With LAK, we obtain for B3N2As [P-6m2, #187] (remark: doubtful: it includes the strain energy of another functional's geometry) a formation energy of 0.42 eV/atom. With r2SCAN, we obtain for alpha-C2S [P-3m1, #164] a formation energy of -3.23 eV/atom. In the lab, Ca2SiO4 (phase not stated) shows a formation enthalpy of -538 kcal/mol (298 K). With PBE+D3(BJ), we obtain for ordered WS0.25Se1.75 [P3m1, #156] a formation energy of -0.61 eV/atom. With PET-OMAD-S (machine-learned potential), we obtain for Pt2Ag2AlAs [P4mm, #99] a formation energy of -0.23 eV/atom. Calculations on a sheet of BiAsS3 with revPBE yield a formation energy of -0.20 eV/atom. Calculations on Mn2CoGaN [P4/mmm] with PET-OMat-S (machine-learned potential) yield a formation energy of -0.30 eV/atom. Calculations on Cs4BiSbCl12 [P-3m1] with r2SCAN (remark: doubtful: it includes the strain energy of another functional's geometry) yield a formation energy of -1.61 eV/atom. With SevenNet-l3i5 (machine-learned potential), we obtain for FeCoNi2 [F-43m, #216] a formation energy of 0.02 eV/atom.